Computed values

Formula; System; Theory; Remark; Result
clean Ru(0001); "surface Ru atom (bonded to 9 Ru, and to C of the adsorbate; level with the adsorbate-free surface's top heavy atom; one of 3 alike) beside the adsorbed product of the step Pt(MeCp)Me3 → C9H15Pt* + H* (Pt(MeCp)Me3 dissociates at a C-H bond of the ring's methyl), coverage 0.99 per nm²"; RPBE ΔSCF on r2SCAN+rVV10 geometries; "its lab check passed, but had no case like this; the product may have lower forms"; "Fermi-referenced Ru 3d5/2 XPS binding energy calibrated to a single measured peak 279.73 eV; Ru 3d5/2 chemical shift referenced to the substrate's own Ru 3d5/2 line -0.27 eV"
bare, unpassivated (110) RuAl; "surface Ru atom (bonded to H, 6 Al and 4 Ru, and to C of the adsorbate; level with the adsorbate-free surface's top heavy atom) beside reacted SiMe3(NHSiMe3) (split into C5H16NSi2 (on Ru) and CH3 (on Ru)), coverage 1.00 per nm²"; RPBE ΔSCF on r2SCAN+rVV10 geometries; "its lab check passed, but had no case like this; its calibration, in a metal, may not carry over; other products may be lower"; Fermi-referenced Ru 3d5/2 XPS binding energy calibrated to a single measured peak 278.84 eV
clean Rh(111); Ru atom (bonded to 7 C, and to 3 Rh of the surface) of intact adsorbed Ru(EtCp)2, coverage 1.01 per nm²; PBEsol ΔSCF on r2SCAN+rVV10 geometries; "its lab check passed, but had no case like this; partly dissociated, with a bond stretched by over 18%; its calibration, in a metal, may not carry over; less sure for a transition metal in a compound"; Fermi-referenced Ru 3d5/2 XPS binding energy calibrated to a single measured peak 279.86 eV